Computed values

When orthorhombic ZnSiP2(010) surface (space group Pca2_1) is calculated with r2SCAN meta-GGA, the surface energy is 0.92 J/m^2. We ran r2SCAN+rVV10 on orthorhombic LaRh2As (space group Cmcm) and found that its formation energy is -1.00 eV atom⁻¹. When Eu4MgC3P2 (space group C2) is calculated with r2SCAN meta-GGA (remark: the magnetic order is undecided), the net spin moment is 2.80 μB/atom. When the (110) surface of NaCuO2 (space group Cmcm) is calculated with r2SCAN+U+rVV10, the ionization potential (IP) is 4.93 eV. We ran r2SCAN+rVV10 on tetragonal CsAl3Sb2Te2 (space group I-4m2) and found that its D_calc is 4.50 g/cm3, its E_hull (compound itself excluded from the hull) is 32 meV atom⁻¹ and its cohesive energy (E_coh) is 3.40 eV atom⁻¹. We ran r2SCAN+rVV10 on Mg6Sb2Te3 (space group I-4m2) and found that its net spin moment is 0.00 μB/atom. We ran r2SCAN meta-GGA on monoclinic RbCa2Mo2ReO12 (space group C2/c) and found that its formation energy is -2.49 eV atom⁻¹. We ran r2SCAN meta-GGA on KBaBi6 (space group Fm-3m) and found that its net spin moment is 0.00 μB/atom. When tetragonal CsBS4 (space group P4/ncc) is calculated with r2SCAN+rVV10, the volume per atom is 24.4 Å³/atom. We ran r2SCAN meta-GGA on Cu6PtO8 (space group P2/m) and found that its bulk modulus is 65 GPa. We ran r2SCAN meta-GGA on Y3NiSn3 (space group C2/m) and found that its net spin moment is 0.00 μB/atom. When Cu6Cd6Al5GeS18 (space group P1) is calculated with r2SCANh, the calculated band gap is 1.53 eV.